Calculated properties

Q: What does r2SCAN+rVV10 give for the reaction O-BH2* + H2O → O-BH(OH)* + H2 (co-reactant's ligand exchange; following O-H* + BH3 → O-BH2* + H2; the grafted B is bonded to one O of the surface) on α-cristobalite SiO$_{2}$(101) at a hydroxyl coverage of 4.9 nm⁻² (one OH per silanol Si) (periodic cell with a 1.63 nm² cross section) (remark: this method missed its lab check on barriers)?
A: The barrier height ΔE‡ referenced to the adsorbed reactant state is 0.76 eV, the ΔE$_{TS}$ (vs. separated reactants) is -0.18 eV and the E$_{a}$,rev (from adsorbed products) is 1.27 eV.

Task: estimate the r2SCAN ΔSCF on r2SCAN+rVV10 geometries result for a Hf atom (in Cl2Hf; bonded to 2 Cl, and to 3 O of the surface) of the adsorbed product of the step O-H* + O-HfCl3* → (O)2HfCl2* + HCl (earlier: HfCl4 binds at O-H and loses Cl as HCl) on hydroxylated monoclinic HfO2(001), with 7.6 bridging OH per nm² (coverage 0.95 per nm²) (remark: its lab check passed, but had no case like this; its calibration, in a metal, may not carry over; the product may have lower forms; less sure for a transition metal in a compound).
Answer: Hf 4f7/2 BE (vs. E$_{vac}$ of the adsorbate-free surface, one-point calibration to experiment) 21.64 eV